First-principles data

PBEsol (partly with r2SCAN force constants) + T-matrix and Boltzmann transport gives the Zn_C defect in 4H-SiC (4H, hexagonal carbon site, -1 charge state with 1 unpaired electron, defect density 1e20 cm⁻³, electron-phonon scattering neglected, isotropic average) (remark: the same calculation in r2SCAN missed its lab check on dopants that give free carriers; the defect's scattering is probably a little low; leaves out scattering by the defect's spin or reorientation; rough, as its electronic state depends on the k-points; sensitive to a small gap between the defect's levels) a reduction of the lattice thermal conductivity at 300 K of 75 % and an added thermal resistivity at 300 K of 6.9 m K/kW.
scalar-relativistic Hartree-Fock predicts that the Li + Ni system (two neutral atoms in free space) (lowest-lying state found, measured from the free-atom dissociation limit) (remark: not checked against measurements) has an interaction energy (0.7 Å apart) of 63.36 eV, an interaction energy (0.8 Å apart) of 38.54 eV, an interaction energy (0.9 Å apart) of 24.38 eV, an interaction energy (1 Å apart) of 16.26 eV, an interaction energy (1.1 Å apart) of 11.53 eV and an interaction energy (1.2 Å apart) of 8.654 eV.